W at the coincidence interface of Ir(111) with Ta-terminated WC-type TaN(0001), one solute atom per 1.02 nm², matched at 16:13 surface cells, rotated by 13.9°, TaN strained by 2.7% and 2.7%
functional: DFT-PBEsol
remark: the same calculation in r2SCAN missed its lab check; an idealized interface, with no sites tried inside the TaN; the conductor would break within itself first
Rice-Wang strengthening energy per solute atom (positive = strengthening, negative = embrittling), solute remaining on the Ir surface: -0.34 eV

F at the Σ5 (210)[001] symmetric tilt grain boundary in fcc Au, one solute atom per 0.76 nm²
functional: DFT-PBEsol
remark: only its sign in r2SCAN was checked against measurements
Δ(2γ_int) per solute atom in the Rice-Wang model, solute in the as-cleaved position (negative = embrittling): -0.62 eV

B on a Si site at the Si-terminated NiSi2(111)/N-terminated TiN(111) coincidence interface, area per solute 0.88 nm², supercell with 7:12 surface cells, rotation angle 10.9°, in-plane strains in TiN of -2.8% and -2.8%
functional: RPBE
remark: the same calculation in r2SCAN missed its lab check; an idealized interface, with no sites tried inside the TiN; the conductor would break within itself first; the fracture surfaces are metastable
solute-induced change in the work of separation per solute atom in the Rice-Wang model, solute on the TiN side after fracture (negative = embrittling): -1.16 eV

Mn-for-Al substitution at the NiAl(110)‖bilayer-graphene coincidence interface, one solute per 1.04 nm² of interface, 9:20 surface-cell match, rotation angle 30°, graphene under 0.8% and -1.2% in-plane strain
functional: rev-vdW-DF2
remark: the same calculation in r2SCAN missed its lab check; an idealized interface, with no sites tried inside the graphene
solute-induced change in the work of separation per solute atom in the Rice-Wang model, solute on the NiAl side after fracture (negative = embrittling): 0.00 eV

Ru-for-Ni substitution at the Σ7 (321)[-111] STGB of CsCl-type NiAl, area per solute atom of 0.92 nm²
functional: DFT-r2SCAN
remark: not checked against measurements
change in ideal work of separation per segregant atom, Rice-Wang thermodynamic model, segregant at its most favourable site on either fracture surface (negative if embrittling): 0.10 eV
Δ(2γ_int), solute at its most stable site on either fracture surface: 0.02 J/m2
E_seg^FS (substitutional in bulk NiAl → lowest-energy site on either fracture surface, negative = bound): -0.07 eV

V at the coincidence interface of Mo(110) with β-Si3N4(0001), one solute atom per 1.05 nm², matched at 15:2 surface cells, rotated by 19.5°, Si3N4 strained by 3.6% and 1.5%
functional: DFT-r2SCAN
remark: this method missed its lab check; an idealized interface, with no sites tried inside the Si3N4; the fracture surfaces are metastable; the parted face has a broken bond, near which the guest sits; includes a transfer of charge that parted faces wouldn't have
solute-induced change in the work of separation per solute atom in the Rice-Wang model, solute on the Si3N4 side after fracture (negative = embrittling): -2.02 eV
change in work of separation per unit area, solute on the Si3N4 fracture surface: -0.31 J/m2

phosphorus on Mo sites in the tetragonal MoSi2(110) / N-terminated TiN(111) coincidence interface, area per solute 0.71 nm², supercell with 4:9 surface cells, rotation angle 0.1°, in-plane strains in TiN of 0.9% and 0.6%
functional: DFT-r2SCAN
remark: this method missed its lab check; an idealized interface, with no sites tried inside the TiN; the fracture surfaces are metastable
solute-induced change in the work of separation per solute atom in the Rice-Wang model, solute on the MoSi2 side after fracture (negative = embrittling): -2.89 eV
change in work of separation per unit area, solute on the MoSi2 fracture surface: -0.65 J/m2

Ta substituting for Al at the (211) twin boundary in θ-CuAl2, area per solute atom of 0.74 nm²
functional: RPBE
remark: not checked against measurements
Δ(2γ_int) per solute atom in the Rice-Wang model, solute in the as-cleaved position (negative = embrittling): 1.46 eV

In at the Σ5 (001) twist boundary in body-centred cubic Mo, area per solute atom of 0.99 nm²
functional: RPBE
remark: only its sign in r2SCAN was checked against measurements
Δ(2γ_int) per solute atom in the Rice-Wang model, solute in the as-cleaved position (negative = embrittling): -1.42 eV

fcc Cu Σ11 (332)[1-10] symmetric tilt grain boundary containing Mg solute, area per solute atom of 1.20 nm²
functional: DFT-PBEsol
remark: only its sign in r2SCAN was checked against measurements
Δ(2γ_int) per solute atom in the Rice-Wang model, solute in the as-cleaved position (negative = embrittling): -0.23 eV

Sn at the coincidence boundary between Cu (001) and TiN (001), area per solute 0.83 nm², supercell with 13:9 surface cells, rotation angle 33.7°, in-plane strains in TiN of 1.5% and 1.5%
functional: RPBE
remark: the same calculation in r2SCAN missed its lab check; an idealized interface, with no sites tried inside the TiN
solute-induced change in the work of separation per solute atom in the Rice-Wang model, solute on the TiN side after fracture (negative = embrittling): 0.87 eV

W at the coincidence interface of Cu(111) with N-terminated WC-type TaN(0001), one solute atom per 0.66 nm², matched at 4:3 surface cells, rotated by 30°, TaN strained by -0.6% and -0.6%
functional: RPBE
remark: the same calculation in r2SCAN missed its lab check; an idealized interface, with no sites tried inside the TaN; the two sides sheared, so it depends on the coverage; the fracture surfaces are metastable
Rice-Wang strengthening energy per solute atom (positive = strengthening, negative = embrittling), solute remaining on the Cu surface: 2.45 eV